DFT results

## surface reaction N₂* → 2 N* over the Si-terminated (101̄2) plane of NbSi₂
harmonic transition-state theory on optB88-vdW//rev-vdW-DF2 results
remark: the same calculation in rev-vdW-DF2 missed its lab check on barriers; the surface itself rearranges
log10 of the backward rate constant in s⁻¹ (300 °C, per site at unit coverages): -10.9

## substrate-free ZrO₂ film with a thickness of 5 cation layers, cut parallel to the (111) plane of the polar Pca21 crystal, ε_biaxial = +1.5%, 1 OH⁻(ads) on P+ and 1 H⁺(ads) on P− per cell of area 47 Å², polar axis ∥ [001]
r2SCAN+rVV10 results
remark: not checked against measurements; sensitive to the arrangement of H; the k-mesh can miss a band edge
electron affinity (from the bulk band edge, polarization's positive face): 2.52 eV
electron affinity (from the bulk band edge, polarization's negative face): 2.00 eV

## otherwise H-terminated Si(001)-2×1, gain peak (mostly the Si-H stretch of SiH bonded to two Si) in the infrared difference spectrum (after less before, reacting groups only, field normal to the surface, 20 cm-1 line width) of the step Cl* + H* → HCl(g) (with both atoms from the first of two neighbouring top atoms that aren't dimerised (SiH-Cl and SiH-H); each site atom also has an outer H), 2.4 nm² per periodic cell
r2SCAN+rVV10 results
remark: not checked against measurements; this method's intensities are noisy on Si and Ge, and weak ones by twofold or more; the product may have lower forms
infrared intensity gained (per cell, as that of one line of the same height): 10 km/mol

## Σ43 (335)[1-10] symmetric tilt grain boundary in rock-salt TaC
r²SCAN results
remark: not checked against measurements
work of separation: 4.81 J/m²

## amorphous SiO₂ with 4.1 OH per 100 Å² of surface, reaction Mo(CO)6 → Mo(CO)5* + CO at a full inhibitor layer of acetic acid (bound by AcOH + OH* → C2H3O2* + H2O; 3.4 per nm²), less one molecule per cell,, in-plane cell area 1.45 nm²
ωB97M-V//r2SCAN+rVV10 results
remark: not checked against measurements; one patch of a glass that a learned potential made; the slab has a lower form
transition-state energy (relative to the separated reactants): 0.57 eV
activation barrier (from the adsorbed state): 1.25 eV
shift of the transition-state energy by the inhibitor (inhibited less uninhibited surface, each at its best site): 0.36 eV
reaction energy (from the separated reactants to the adsorbed products): 0.21 eV
reaction energy (from the separated reactants to the separated products): 0.42 eV

## adsorbate-free β-Si₃N₄(0001), surface N atom (bonded to H and 2 Si; 0.3 Å below the adsorbate-free surface's top heavy atom) beside reacted HF (split into F (on Si) and H (on N)), coverage = 0.67/nm2
PBEsol ΔSCF on r2SCAN+rVV10 geometries results
remark: its lab check passed, but had no case like this; the surface is metastable, as it has a lower form; other products may be lower
core-level N 1s binding energy (from the vacuum level of the adsorbate-free surface, calibrated to one measured line): 403.74 eV
core-level N 1s binding-energy shift (relative to the substrate's own line): 0.93 eV

## β-Ga2O3 in C2/m, C on O's site next to F on O's site, charge 0, spin 1/2, on the O site with 3 Ga at a mean 1.91 Å and the O site with 3 Ga at a mean 1.87 Å, about C1 symmetry, nucleus: Ga with 1 C at 1.88 Å and 3 O at 1.92 to 1.99 Å, 1.88 Å from the atom with the most spin
HSE results
remark: this charge is never the stable one; the isotropic part lacks core polarization
principal ⁶⁹Ga hyperfine value (smallest in size): -234 MHz
principal ⁶⁹Ga hyperfine value (middle in size): -253 MHz
principal ⁶⁹Ga hyperfine value (largest in size): -258 MHz

## gas-phase reaction BCl2(NEtMe) → BCl2 + NEtMe
a collision-limit estimate on ωB97M-V//PBE0-D3(BJ) results
remark: not checked against measurements
log10 of an upper bound on the high-pressure rate constant in s⁻¹ (200 °C): -38.2
log10 of an upper bound on the high-pressure rate constant in s⁻¹ (300 °C): -28.1
log10 of an upper bound on the high-pressure rate constant in s⁻¹ (400 °C): -21.0

## rocksalt-structured GaN with 25% of its cation sites taken by Zn and 25% by Hf, 0 GPa, Ga₂₄Zn₁₂Hf₁₂N₄₈ quasirandom supercell, single configuration
GGA-PBEsol results
remark: not checked against measurements
lattice constant a: 4.351 Å

## the reaction CH3C(C)CHC* → CH2C(C)CHC* + H* on Ru(0001)
rev-vdW-DF2 results
remark: this method missed its lab check
activation barrier from the adsorbed reactant: 0.77 eV

## bare copper(111), reaction [C2H5O]* + Hf(NEtMe)4 → NEtMe* + [C2H5O]Hf(NEtMe)3 (Hf(NEtMe)4 = tetrakis(ethylmethylamido)hafnium) at a full inhibitor layer of ethanol (bound by EtOH → C2H5O* + ½ H2; 4.7 per nm²), less one molecule per cell,, A = 1.48 nm², P = 10 Pa
transition-state theory on optB88-vdW//r2SCAN+rVV10 results
remark: not checked against measurements; with estimated vibrations
log10 of the rate constant of the reaction from the adsorbed state in s⁻¹ (250 °C): 1.6

## t-HfO₂ (space group P42/nmc) co-doped with 12.5% Y and 6.25% Ce on cation sites plus 3.12% compensating V_O per O site, 0 GPa, Hf₂₆Y₄Ce₂O₆₂ quasirandom supercell, single configuration
r2SCAN+rVV10 results
remark: this method missed its lab check; the tetragonal cell is distorted, and is tetragonal only on average; linear only in small fields; functionals disagree widely
mean static permittivity (at fixed strain): 41.3
lowest principal static permittivity (at fixed strain): 22.2
middle principal static permittivity (at fixed strain): 35.6
highest principal static permittivity (at fixed strain): 66.2